1. trigonal Li3Hf2ZrSe6 (No. 162): PET-OMAD-S (machine-learned potential) incompressibility 53 GPa
2. chalcopyrite AgGaS2 (I-42d), +3% biaxial strain in the (110) plane: DD-r2SCANH calculated band gap 2.46 eV; vs experimental value: unstrained AgGaS2 (I-42d): band gap = 2.67 eV
3. Mg2BN2Br (C2/c), at 4 GPa: CHGNet 0.3.0 (machine-learned potential) mean atomic volume 14.8 Å^3/atom
4. trigonal CV2 (No. 164), uniaxially strained by +1% along [0001]: hybrid DFT (HSE06) softest optical mode frequency at q = 0 (negative if unstable) 203.4 cm⁻¹
5. MgLiN (P42/mmc): DFT (PBEsol) formation energy from the elements -0.56 eV per atom
6. rocksaline MgMoN2, uniaxially strained by +1% along [0001]: BEEF-vdW calculated smallest direct gap 1.669 eV
7. tetragonal Co2Pt2CuAl (No. 99): DFT (r2SCAN) density ρ 12.79 g/cc, avg. NN distance rNN 2.553 angstrom, a-axis lattice constant 2.743 angstrom, cell length c 10.33 angstrom, mean distance between the copper site and the 12 closest atoms 2.648 angstrom
8. monoclinic LiAgO2 (No. 15): hybrid DFT (HSE06) formation energy from the elements -0.58 eV per atom
9. KCo2As2 (I4/mmm): DFT (PBEsol) out-of-plane (c-axis) ρλ product 79.13 10⁻¹⁶ Ω m²
10. K3Sc3Te5Se (Cm): TM harmonic mean of the directional hole effective masses 0.319 m_e, excess enthalpy over a mechanical mixture of R-3m KScSe2 and R-3m KScTe2 8.266 meV atom⁻¹
11. monoclinic MgCu2SiTe3Se (No. 8): HISS+SOC calculated band gap 1.87 eV
12. cubic ZrNiCuIn (No. 216): DFT (PBEsol) incompressibility 146 GPa
13. rhombohedral Na2LiInBr6 (No. 146): PET-MAD-S 1.6 (machine-learned potential) formation energy from the elements -1.59 eV per atom
14. orthorhombic MgScZnGa (No. 47): HISS mean atomic volume 18.2 Å^3/atom
15. hexagonal ordered Zr0.5Ti0.5As (No. 187): PET-OMat-S (machine-learned potential) incompressibility 118 GPa
16. rhombohedral Ta2NbWC3 (No. 160): DFT (PBEsol) mean atomic volume 11.8 Å^3/atom
17. tetragonal BeMgCd2Te4 (No. 111), -0.8% equibiaxial strain in (001): DFT (r2SCAN) (remark: without LO-TO splitting) highest-frequency Γ mode without LO–TO splitting 392 cm⁻¹
18. velikite (Cu2HgSnS4), +1.5% equibiaxial strain in (001): BEEF-vdW (remark: without LO-TO splitting) highest-frequency Γ mode without LO–TO splitting 311 cm⁻¹
19. hexagonal ZrPdSn (No. 186): DFT (r2SCAN) a-axis lattice constant 4.500 angstrom, cell length c 6.939 angstrom, density ρ 8.635 g/cc, avg. NN distance rNN 2.739 angstrom; vs experimental value: ZrPdSn (AgAsMg type, F-43m): density = 8.32 g/cm³ (powder, X-ray density)
20. hexagonal NaBeAs (No. 187): PET-MAD-S 1.6 (machine-learned potential) (remark: without LO-TO splitting) highest-frequency Γ mode without LO–TO splitting 580 cm⁻¹
21. monoclinic Cs2SrMg2S4 (No. 12): PBEsol0 calculated band gap 4.31 eV
22. Na3NbS2Se2 (Fmm2): DFT (r2SCAN) harmonic mean of the directional hole effective masses 0.773 m_e
23. monoclinic PtB2O4 (No. 15): WC (remark: doubtful: it includes the strain energy of another functional's geometry) formation energy from the elements -1.58 eV per atom
24. Al4P3As (P-4m2): DFT (PBEsol) mean atomic volume 21.0 Å^3/atom
25. rhombohedral In4AlP2Sb3 (No. 160): hybrid DFT (HSE06) formation energy from the elements -0.25 eV per atom
26. CaRuNiGa2 (I-4m2): DFT (PBEsol) mean atomic volume 17.1 Å^3/atom
27. rhombohedral VGaF6 (No. 148), +0.75% equibiaxial strain in (0001): hybrid DFT (HSE06) softest optical mode frequency at q = 0 (negative if unstable) 92.43 cm⁻¹
28. tetragonal CaRuN (No. 131): PET-OMAD-S (machine-learned potential) (remark: without LO-TO splitting) highest-frequency Γ mode without LO–TO splitting 723 cm⁻¹
29. kesterite CuAgZnSnS4: DFT (PBEsol) highest zone-center phonon frequency of the computed cell 329.4 cm⁻¹, excess enthalpy over a mechanical mixture of I-42m Cu2ZnSnS4 and I-42m Ag2ZnSnS4 2.398 meV atom⁻¹
30. tetragonal Cr2Mn3Al (No. 123), +1.5% equibiaxial strain in (001): revTPSS mean atomic volume 11.3 Å^3/atom
31. tetragonal Sc3TiRh2 (No. 99): PET-OMat-S (machine-learned potential) (remark: without LO-TO splitting) highest-frequency Γ mode without LO–TO splitting 273 cm⁻¹
32. RhNiP (F-43m): LAK electronic density of states near the Fermi level (within about 0.2 eV) 0.547 states/eV per atom, Fermi velocity averaged over the Fermi surface 4.386 10⁵ m/s